Simulation summary

Calculations on Ni2BrCl3 [P1, no. 1] with rVV10 (remark: doubtful: it relaxed to a cell whose proportions differ from the given one's by over 8%) yield a cell volume per atom of 21.6 Å3/atom. With r2SCAN meta-GGA, we obtain for La4ZrTi3Si4 [I-42m, no. 121] a cell volume per atom of 23.3 Å3/atom.